{"compound": "hexagonal Co", "space_group": "P63/mmc, no. 194", "system": "in shear on (10-10) along [-12-10], other stresses relaxed", "method": "DFT (PBEsol)", "small-strain shear modulus [GPa]": 113}
{"compound": "RhAl", "space_group": "Pm-3m", "system": "in shear on (110) along [1-11], other stresses relaxed", "method": "r2SCAN meta-GGA", "small-strain shear modulus [GPa]": 117}
{"compound": "ZrC", "space_group": "Fm-3m", "system": "in shear on (110) along [1-10], other stresses relaxed", "method": "r2SCAN meta-GGA", "small-strain shear modulus [GPa]": 180}
{"compound": "tetragonal TiO2", "space_group": "P42/mnm, no. 136", "system": "rutile-type structure, in shear on (001) along [010], other stresses relaxed", "method": "r2SCAN meta-GGA", "small-strain shear modulus [GPa]": 128}
{"compound": "Zr", "space_group": "P63/mmc", "system": "in shear on (10-10) along [-12-10], other stresses relaxed", "method": "r2SCAN meta-GGA", "small-strain shear modulus [GPa]": 44}
{"compound": "cubic CdS", "space_group": "F-43m, no. 216", "system": "in shear on (111) along [11-2], other stresses relaxed", "method": "r2SCAN meta-GGA", "small-strain shear modulus [GPa]": 11.8}
{"compound": "orthorhombic Al3Ni", "space_group": "Pnma, no. 62", "system": "cementite-type structure, axes c < a < b, in shear on (110) along [001], other stresses relaxed", "method": "r2SCAN meta-GGA", "small-strain shear modulus [GPa]": 85}
{"compound": "TiAl", "space_group": "P4/mmm", "system": "L10 structure, in shear on (111) along [1-10], other stresses relaxed", "method": "r2SCAN meta-GGA", "small-strain shear modulus [GPa]": 62}
{"compound": "hexagonal Hf", "space_group": "P63/mmc, no. 194", "system": "in shear on (0001) along [1-100], other stresses relaxed", "method": "r2SCAN meta-GGA", "small-strain shear modulus [GPa]": 62}